{"compound": "non-polar orthorhombic (Pbcn) HfO2 with In on 18.8% of the cation sites and compensating vacancies on 4.69% of the O sites", "system": "stress-free, one quasi-random Hf26In6O61 cell", "method": "r2SCAN+rVV10", "remark": "not checked against measurements", "pseudocubic lattice parameter, shortest axis [angstrom]": 4.962, "intermediate pseudocubic lattice parameter [angstrom]": 5.217, "largest of the three pseudocubic cell lengths [angstrom]": 5.630}
{"compound": "(101) face of alpha-cristobalite SiO2 carrying 4.9 hydroxyls per square nanometre as single silanols", "system": "C atom (bonded to 3 H and Al; one of 2 alike) of intact adsorbed AlMe2(OiPr), θ = 0.61 nm⁻²", "method": "PBEsol ΔSCF on r2SCAN+rVV10 geometries", "remark": "not checked against measurements", "C 1s photoelectron binding-energy shift ΔEb, taking C bonded to 3 H and Al in gaseous Me2Al(O-i-Pr) as zero [eV]": -0.99}
{"compound": "amorphous mixed oxide of indium, gallium and zinc in the atomic proportions 2:1:2", "system": "Zn atom (bonded to 4 O; 2.76 Å from the defect) at an O vacancy holding two H (charge +2; as one H on metal and a hydroxyl; the missing O was bonded to 3 In and 1 Ga; nearest metals Ga at 1.8 Å, In at 2.3 Å, In at 2.5 Å, In at 2.5 Å and Ga at 3.6 Å)", "method": "LAK on r2SCAN geometries", "remark": "such values missed their lab check; a learned potential made the glass", "C_Q(⁶⁷Zn) [MHz]": 17.5}
{"compound": "a 4-layer stack of BN in Ab Ca Bc Cb stacking", "system": "sites lettered from the bottom, anions in capitals", "method": "HSE06 on r2SCAN+rVV10 geometries", "remark": "not checked against measurements", "CBM weight on layer 1 from the bottom [%]": 32, "CBM weight on layer 2 from the bottom [%]": 38, "CBM weight on layer 3 from the bottom [%]": 24, "CBM weight on layer 4 from the bottom [%]": 6}
{"compound": "β-gallia", "system": "complex of the oxygen vacancy and substitutional nitrogen on the oxygen site, charge +2, spin 1/2, on the O site with 4 Ga at a mean 2.01 Å and the O site with 3 Ga at a mean 1.87 Å, about C1 symmetry, nucleus: Ga with 3 O at 1.83 to 1.87 Å and 1 N at 1.90 Å, 1.9 Å from the atom with the most spin", "method": "DD-PBE0 on HSE06 geometries", "⁶⁹Ga quadrupole coupling constant [MHz]": 13.0, "spin-up minus spin-down electron count in the atom's Voronoi cell [electrons]": -0.001}
{"compound": "scission of surface-bound Al(CH3)2BrCl into surface-bound Al(CH3)BrCl and CH3 on the Al/Sc termination of Al3Sc(111)", "method": "rev-vdW-DF2", "remark": "this method puts whole depositions too far uphill", "reaction energy E_rxn, non-interacting separate adsorbates [eV]": -0.36}
{"compound": "non-crystalline In-Zn oxide of metal composition In:Zn = 1:1", "system": "O atom (bonded to 2 In and 2 Zn; 3.07 Å from the defect) at an O vacancy (charge 0; the missing O was bonded to 2 In and 1 Zn; nearest metals Zn at 1.7 Å, In at 1.7 Å, In at 2.1 Å, In at 3.2 Å and In at 3.4 Å)", "method": "HSE06 on r2SCAN geometries", "remark": "such values missed their lab check; a learned potential made the glass", "¹⁷O C_Q [MHz]": -2.33}
{"compound": "the gas-phase addition WO2Cl2 + SiH4 → W(SiH3O)(OH)Cl2", "method": "transition-state theory with Eckart tunneling on CCSD(T)//ωB97X-D3(BJ)", "remark": "not checked against measurements; needs a change of spin, so may be far slower; may be far slower at low pressure; a path in another spin may be far faster; strong spin-orbit coupling is left out; its basis overbinds saddles with such heavy atoms, so the barrier is probably too low", "common logarithm of the limiting high-pressure second-order rate constant in cm³/(molecule·s) at 100 °C via the singlet pathway": -42.6, "common logarithm of the limiting high-pressure second-order rate constant in cm³/(molecule·s) at 200 °C via the singlet pathway": -36.6, "common logarithm of the limiting high-pressure second-order rate constant in cm³/(molecule·s) at 300 °C via the singlet pathway": -32.6, "common logarithm of the limiting high-pressure second-order rate constant in cm³/(molecule·s) at 400 °C via the singlet pathway": -29.7}
{"compound": "gas-phase reaction SiCl3(OiPr) → SiCl2(OiPr) + Cl", "method": "a collision-limit estimate on ωB97M-V//PBE0-D3(BJ)", "remark": "not checked against measurements", "common logarithm of an upper bound on the high-pressure-limit rate constant in s⁻¹ at 200 °C": -35.1, "common logarithm of an upper bound on the high-pressure-limit rate constant in s⁻¹ at 300 °C": -25.9, "common logarithm of an upper bound on the high-pressure-limit rate constant in s⁻¹ at 400 °C": -19.4}
{"compound": "zincite (zinc monoxide)", "system": "substitutional platinum on the zinc site, charge +1, spin 1/2, about Cs symmetry, nucleus: Zn with 4 O at 1.95 to 2.03 Å, 3.07 Å from the atom with the most spin", "method": "HSE06", "eQV_zz/h (⁶⁷Zn) [MHz]": 18.9, "ηQ": 0.23, "spin-up minus spin-down electron count in the atom's Voronoi cell [electrons]": 0.000, "Ns↑ − Ns↓ in the atom's PAW sphere [electrons]": -0.001, "Np↑ − Np↓ in the atom's PAW sphere [electrons]": -0.001, "Nd↑ − Nd↓ in the atom's PAW sphere [electrons]": 0.001}
{"compound": "gaseous NEt2", "system": "name: diethylaminyl radical", "method": "B2GP-PLYP-D3(BJ)//ωB97X-D3(BJ)", "electron affinity E(optimized neutral) − E(optimized anion) [eV]": 0.67}
{"compound": "atomic Cl adsorbed on hydroxylated α-Al2O3(0001), with 15.3 bridging OH per nm²", "system": "θ = 0.73 nm⁻²", "method": "r2SCAN+rVV10", "net charge of the adsorbed species by Bader partitioning [e]": -0.33, "adsorption-induced change in vacuum level, ΔE_vac [eV]": 0.58, "unsigned net spin moment of the adsorbate by Hirshfeld population analysis [Bohr magnetons]": 0.60}
{"compound": "hydrolytic Si–N scission by liquid H2O in a Si(NH2)2F-NHSiH3 cluster representing silicon nitride", "system": "6 additional explicit water molecules, pure water, associative mechanism", "method": "PBE0-D3(BJ)/SMD//B3LYP-D4", "remark": "this method missed its lab check", "free energy ΔG of the fourth reaction intermediate referenced to infinitely separated reactants (adduct, 25 °C) [kJ mol⁻¹]": 13.0, "G(fifth intermediate, adduct) − G(separated reactants) at 25 °C [kJ mol⁻¹]": 3.3, "free-energy change at 25 °C on going from the separated reactants to the sixth transition state (cleavage of the Si-N bond) [kJ mol⁻¹]": 11.3, "relative Gibbs energy of the post-reaction complex (25 °C, separated reactants as zero) [kJ mol⁻¹]": -50.2}
{"compound": "gas-phase proton-transfer reaction SiHCl3 + CH3CH(CH3)OH → SiHCl2OCH(CH3)2 + HCl", "method": "transition-state theory with Eckart tunneling on r2SCAN-D4//ωB97X-D3(BJ)", "remark": "the same calculation in ωB97M-V missed its lab check on rates", "log₁₀ of the rate coefficient in cm³ molecule⁻¹ s⁻¹ at 100 °C in the high-pressure limit": -20.3, "log₁₀ of the rate coefficient in cm³ molecule⁻¹ s⁻¹ at 200 °C in the high-pressure limit": -19.3, "log₁₀ of the rate coefficient in cm³ molecule⁻¹ s⁻¹ at 300 °C in the high-pressure limit": -18.6, "log₁₀ of the rate coefficient in cm³ molecule⁻¹ s⁻¹ at 400 °C in the high-pressure limit": -18.2}
{"compound": "Ti(NMe2)4 adsorbed on bare AlN(10-10)", "system": "coverage 0.59 per nm², intact", "method": "r2SCAN+rVV10", "remark": "partly dissociated, with a bond stretched by over 18%", "surface deformation energy [eV]": 0.88, "molecular deformation energy on adsorption [eV]": 3.43, "adsorbate-slab interaction energy, excluding deformation energies [eV]": -9.04, "Ec^nl contribution to E_ads [eV]": -0.98}
{"compound": "Bi_Ga defect in a free-standing GaS monolayer", "method": "HSE06", "remark": "a lower bound, as the guest's own compounds aren't counted; not checked against measurements", "E_f(q = 0), Ga-rich, μ_Bi = μ(solid Bi) [eV]": 2.71, "E_f(q = 0), S-rich, μ_Bi = μ(solid Bi) [eV]": 1.16}
{"compound": "non-crystalline In-Ga oxide of metal composition In:Ga = 1:2", "system": "metal atom (of those within 4 Å) whose 1s level changes most at interstitial H (charge +1)", "method": "r2SCAN", "remark": "such values missed their lab check; a learned potential made the glass; some sites include a lasting rearrangement of the glass", "absolute ⁷¹Ga C_Q (mean of 7 sites where that metal is Ga) [MHz]": 18.5, "smallest absolute ⁷¹Ga NQCC (C_Q) across 7 sites where that atom is Ga [MHz]": 6.8, "magnitude of the strongest ⁷¹Ga NMR quadrupolar coupling C_Q among 7 such Ga sites [MHz]": 28.8, "site-to-site variation (1σ) in the magnitude of the ⁷¹Ga nuclear quadrupole coupling constant C_Q among 7 gallium sites [MHz]": 8.0}
{"compound": "WO2I2* on Si-terminated t-WSi2(112)", "method": "detailed balance with unit sticking on RPBE//rev-vdW-DF2", "remark": "the same calculation in rev-vdW-DF2 missed its lab check on binding energies; the surface itself rearranges; some starts fell apart, so it may be short-lived", "log10(kd/s⁻¹) for desorption at 200 °C": 3.3, "log10(kd/s⁻¹) for desorption at 300 °C": 5.9, "log10(kd/s⁻¹) for desorption at 400 °C": 7.7}
{"compound": "the gas-phase dissociative electron attachment e⁻ + GeMe3(NC4H8) → GeMe2(NC4H8) + CH3⁻", "system": "ligand: pyrrolidino", "method": "r2SCAN-D4//ωB97X-D3(BJ)", "remark": "not checked against measurements", "thermodynamic threshold (T = 0 K) [eV]": 3.12}
{"compound": "a free-standing (0001) film of 6 cation layers cut from wurtzite (P63mc) GaN", "system": "bare", "method": "r2SCAN+rVV10", "remark": "not checked against measurements", "CN_eff (cation layer 1 from the polarization's positive face)": 3.0, "CN_eff (cation layer 2 from the polarization's positive face)": 3.9, "CN_eff (cation layer 3 from the polarization's positive face)": 4.0, "CN_eff (cation layer 4 from the polarization's positive face)": 4.0, "CN_eff (cation layer 5 from the polarization's positive face)": 3.9, "CN_eff (cation layer 6 from the polarization's positive face)": 3.7}
{"compound": "amorphous mixed oxide of indium, gallium and zinc in the atomic proportions 2:2:1", "system": "O atom (bonded to 2 In and 1 Zn at 1.89 to 2.06 Å), no defects, quench #6", "method": "HSE06 on r2SCAN geometries", "remark": "such values missed their lab check; a learned potential made the glass", "¹⁷O C_Q [MHz]": 5.71}
{"compound": "bare Ir(111)", "system": "C atom (bonded to O and 2 C, and to Ir of the surface; C-O 1.40 Å, C-C 1.44 to 1.52 Å, C-surface Ir 2.12 Å) of intact adsorbed hexafluoroacetylacetone (enol), coverage 0.98 per nm²", "method": "r2SCAN ΔSCF on r2SCAN+rVV10 geometries", "remark": "not checked against measurements", "core-level C 1s binding-energy shift (relative to C bonded to O and 2 C in gaseous Hhfac, 1.31, 1.36 and 1.52 Å from its heavy neighbours, after adding the adsorbate-free surface's work function) [eV]": -2.76, "initial-state part of the C 1s shift (relative to C bonded to O and 2 C in gaseous Hhfac, 1.31, 1.36 and 1.52 Å from its heavy neighbours, after adding the adsorbate-free surface's work function) [eV]": 0.13, "final-state (screening) part of the C 1s shift (relative to C bonded to O and 2 C in gaseous Hhfac, 1.31, 1.36 and 1.52 Å from its heavy neighbours, after adding the adsorbate-free surface's work function) [eV]": -2.89}
{"compound": "V-doped m-ZrO2 (space group P21/c), 12.5% V and 3.12% charge-compensating vacancies on the cation sites", "system": "fully relaxed, single Zr27V4O64 SQS", "method": "HSE06 on r2SCAN+rVV10 geometries", "remark": "not checked against measurements", "calculated band gap (counting any defect levels) [eV]": 3.65}
{"compound": "the gas-phase ion-pair formation e⁻ + Ni(CO)3(CNMe) → Ni(CO)2(CNMe)⁻ + CO⁺ + e⁻", "system": "CNMe: methyl isocyanide", "method": "B2GP-PLYP-D3(BJ)//ωB97X-D3(BJ)", "remark": "not checked against measurements", "thermodynamic threshold (T = 0 K) [eV]": 15.16}